First-principles data

We ran r²SCAN on monoclinic Hf2Mn2Si4VZr (Cm) (+1.6% uniaxial deformation along [010]) and found that its lattice constant a is 9.501 Å, its lattice constant b is 3.971 Å, its lattice constant c is 9.240 Å, its density is 7.835 g/cm³, its mean distance to the nearest neighbour is 2.435 Å and its shortest distance from Mn to its first shell of neighbours is 2.229 Å.

We ran r²SCAN on monoclinic iridium pernitride (P2_1/c) ((100)-plane biaxial strain: -2.25%) (remark: doubtful) and found that its hole mass (harmonic mean over directions) is 0.419 m_e.

When Pb3S2Te (C2/m) (Immm order) is calculated with PBEsol, the volume is 28.3 Å³ per atom.

We ran SCAN+rVV10 on rhombohedral Al8Pt6Si (R-3) (constrained to the Pt6Ga8Si lattice) and found that its density of states within about 0.4 eV of the Fermi level is 0.183 states/eV per atom.

When tetragonal GeLaNPt (P4/nmm) is calculated with r²SCAN, the density is 9.917 g/cm³, the mean distance to the nearest neighbour is 2.150 Å, the lattice constant a is 4.004 Å, the lattice constant c is 8.788 Å and the mean distance from the Pt site to its 4 nearest neighbours is 2.485 Å.

When Ca4Nb2O9 (P63/m) is calculated with PBEsol, the hole mass (harmonic mean over directions) is 2.326 m_e.

When orthorhombic Cd3MgS2Te2 (Pmm2) ((100)-plane biaxial strain: -0.8%) is calculated with MS2, the electron effective mass is 0.14 electron masses.

We ran PBEsol on BaSrAu3Ge4As (Pmm2) and found that its volume is 21.8 Å³ per atom.

When rhombohedral IrLiO6Sn2 (R3) is calculated with MS2, the theoretical smallest direct gap is 0.492 eV.

We ran HSE06@PBE on orthorhombic AgInSTe (I2_12_12_1) (-1% uniaxial deformation along [100]) and found that its theoretical band gap is 1.03 eV.

We ran r2SCANh on orthorhombic lanthanum oxide (Pnma) and found that its theoretical band gap is 3.71 eV. In experiments on La2O3 (P-3m1), the band gap is 5.7 eV.

We ran SevenNet-0 (machine-learned potential) on monoclinic Mo3N4W (C2/m) and found that its lowest optical phonon at the zone centre (negative if imaginary) is 75.37 cm⁻¹.

When tetragonal AsIn7Sb6 (I-4m2) is calculated with PET-OMAD-S (machine-learned potential) (remark: without LO-TO splitting), the highest zone-center phonon is 193 cm⁻¹.

When rhombohedral Mo2NbO6Ti (R3) is calculated with PET-OMat-S (machine-learned potential) (remark: doubtful: it relaxed to a cell whose proportions differ from the given one's by over 8%; without LO-TO splitting), the highest zone-center phonon is 531 cm⁻¹.

We ran evGW@r2SCAN on LiBa4Bi3O12 (Im-3m) and found that its onset of strong absorption (10 per μm) is 3.599 eV, its reflectance at 589 nm is 13.46 %, its refractive index at 589 nm is 2.159, its extinction coefficient at 589 nm is 0.000, its refractive index at 193 nm is 2.161 and its extinction coefficient at 193 nm is 0.476.

We ran PET-OMat-S (machine-learned potential) on tetragonal AlCdGaPd5 (I4mm) (remark: without LO-TO splitting) and found that its highest zone-center phonon is 283 cm⁻¹.